ordered Hf0.75Ti0.25O2 (space group P-1) by r2SCAN → elastic tensor component C24 29.7 GPa, elastic tensor component C25 16.0 GPa, elastic tensor component C26 -23.8 GPa, elastic tensor component C34 9.9 GPa, elastic tensor component C35 -8.7 GPa, elastic tensor component C36 0.0 GPa
Ba2Zn2SnSi (space group P-6m2) by r2SCAN → elastic tensor component C11 90.3 GPa, elastic tensor component C12 25.5 GPa, elastic tensor component C13 24.2 GPa, elastic tensor component C33 67.1 GPa, elastic tensor component C44 28.5 GPa
Sr2LaCoMnO7 (space group Cm) by r²SCAN+U → elastic tensor component C11 256 GPa, elastic tensor component C12 69.7 GPa, elastic tensor component C13 117 GPa, elastic tensor component C22 255 GPa, elastic tensor component C23 116 GPa, elastic tensor component C33 250 GPa
ZnInGaTe3S (space group P1) by r²SCAN+rVV10 → elastic tensor component C24 -5.7 GPa, elastic tensor component C25 0.2 GPa, elastic tensor component C26 3.3 GPa, elastic tensor component C34 -4.7 GPa, elastic tensor component C35 4.6 GPa, elastic tensor component C36 -0.4 GPa
Sr8In2P (space group C2/m) by r2SCAN → elastic tensor component C44 11.3 GPa, elastic tensor component C55 10.1 GPa, elastic tensor component C66 17.0 GPa, elastic tensor component C15 2.9 GPa, elastic tensor component C25 -0.8 GPa, elastic tensor component C35 3.2 GPa
Nb6RuIr (space group Pm-3) by r2SCAN → elastic tensor component C11 430 GPa, elastic tensor component C12 126 GPa, elastic tensor component C44 76.5 GPa
Mg2ZnP2 (space group P3m1) by r2SCAN → elastic tensor component C11 142 GPa, elastic tensor component C12 52.3 GPa, elastic tensor component C13 37.6 GPa, elastic tensor component C33 107 GPa, elastic tensor component C44 27.3 GPa, elastic tensor component C14 -12.7 GPa
MgScGaO4 (space group Imma) by r2SCAN → elastic tensor component C44 114 GPa, elastic tensor component C55 108 GPa, elastic tensor component C66 75.3 GPa
WNiPt3 (space group C2/c) by r2SCAN → elastic tensor component C46 -35.4 GPa
Ti6Pd5Au (space group Immm) by r2SCAN → elastic tensor component C11 201 GPa, elastic tensor component C12 131 GPa, elastic tensor component C13 144 GPa, elastic tensor component C22 256 GPa, elastic tensor component C23 132 GPa, elastic tensor component C33 201 GPa
NaBi3V2O10 (space group P1) by r2SCAN → elastic tensor component C11 78.3 GPa, elastic tensor component C12 34.0 GPa, elastic tensor component C13 14.1 GPa, elastic tensor component C22 92.0 GPa, elastic tensor component C23 25.0 GPa, elastic tensor component C33 83.9 GPa
InAs2Se6 (space group C2/c) by r²SCAN+rVV10 → elastic tensor component C46 4.3 GPa
Fe2Pt9Au (space group P4/mmm) by r2SCAN → elastic tensor component C11 315 GPa, elastic tensor component C12 211 GPa, elastic tensor component C13 203 GPa, elastic tensor component C33 310 GPa, elastic tensor component C44 80.7 GPa, elastic tensor component C66 109 GPa
CrNi2Rh5 (space group I4/mmm) by r2SCAN → elastic tensor component C11 363 GPa, elastic tensor component C12 173 GPa, elastic tensor component C13 173 GPa, elastic tensor component C33 329 GPa, elastic tensor component C44 167 GPa, elastic tensor component C66 156 GPa
Sc5TeSe5 (space group C2/m) by r2SCAN → elastic tensor component C11 131 GPa, elastic tensor component C12 24.1 GPa, elastic tensor component C13 41.8 GPa, elastic tensor component C22 171 GPa, elastic tensor component C23 25.9 GPa, elastic tensor component C33 137 GPa
MnNi2Rh (space group P4/mmm) by r2SCAN → elastic tensor component C11 226 GPa, elastic tensor component C12 158 GPa, elastic tensor component C13 140 GPa, elastic tensor component C33 246 GPa, elastic tensor component C44 130 GPa, elastic tensor component C66 130 GPa